Simulation summary

Within r2SCAN ΔSCF on r2SCAN+rVV10 geometries, an F atom (bonded to 3 La of the surface; F-surface La 2.36 to 2.98 Å) of reacted XeF2 (split into Xe (on La) and 2 × F (on La)) on La2O3(0001) (hexagonal phase, clean surface) (coverage 0.83 per nm²) (remark: not checked against measurements; other products may be lower) is found to have an initial-state term of ΔE_B(F 1s) relative to F attached to Xe in XeF2 gas of -2.04 eV.
Within r2SCAN ΔSCF on r2SCAN+rVV10 geometries, an F atom (bonded to Ta; F-Ta 1.88 Å) of intact adsorbed TaF5 on pristine ruthenium (0001) substrate (coverage 0.99 per nm²) (remark: not checked against measurements) is found to have an initial-state part of the F 1s shift (relative to F bonded to Ta in gaseous TaF5, a mean over 5 such atoms, after adding the adsorbate-free surface's work function) of -1.44 eV.
Within r2SCAN ΔSCF on r2SCAN+rVV10 geometries, an F atom (in F5W; bonded to W; accepting an H bond from O; one of 5 alike) of the adsorbed product of the step O-H* + WF6 → O-WF5* + HF on Si0.5Ge0.5(100) slab with one Si-bound OH and one Ge-bound H per dimer, alternating between the two sides of the row (coverage 0.82 per nm²) (remark: not checked against measurements; one random arrangement of the alloy; the product may have lower forms) is found to have an initial-state term of ΔE_B(F 1s) relative to F attached to W in WF6 gas of -1.39 eV.
An F atom (bonded to W; F-W 1.95 Å; one of 2 alike) of intact adsorbed WF6 on bare GaN(10-10) (coverage 1.01 per nm²) was studied in r2SCAN ΔSCF on r2SCAN+rVV10 geometries (remark: not checked against measurements; partly dissociated, with a bond stretched by over 18%), where its initial-state term of ΔE_B(F 1s) relative to F attached to W in WF6 gas equals -1.86 eV.